DFT results

ErIrSn(10-10) slab in #189 / r²SCAN / E_vac − EF 3.67 eV
Mn13Fe2(10-1) slab in #2 / r²SCAN / E_vac − EF 3.63 eV
CeRh2Au(110) slab in #123 / r²SCAN / E_vac − EF 3.78 eV
MoMn2B4(013) slab in #71 / r²SCAN / E_vac − EF 3.96 eV